Calculated properties

brookite TiO2 (space group Pbca) was studied in hybrid DFT (HSE06), where its first-shell Ti bond distance (max.) equals 2.048 Å.